Simulation summary

## GaAlIn2S4 in Cm, No. 8, (010) biaxial strain, ε = -0.5%
PET-OMat-S (machine-learned potential) results
average volume per atom: 24.7 Å3/atom

## AuCu2SbSe4 in I-42m, No. 121
HSE06 results
average volume per atom: 24.2 Å3/atom

## Rh6NbHf in P4/mmm, No. 123
HISS+SOC results
average volume per atom: 14.4 Å3/atom

## GaNiCaSr in R3m, No. 160
r2SCAN results
average volume per atom: 29.5 Å3/atom

## CuAuSi in F-43m, No. 216
SCAN+rVV10 results
average volume per atom: 15.2 Å3/atom

## W2VNb in Fm-3m, No. 225
HSE06 results
average volume per atom: 15.5 Å3/atom

## Al5P3AsSb in R3m, No. 160
GFN1-xTB (tight binding) results
average volume per atom: 22.1 Å3/atom

## AuAg3Ca4P4 in Imm2, No. 44
HSE06 results
average volume per atom: 21.0 Å3/atom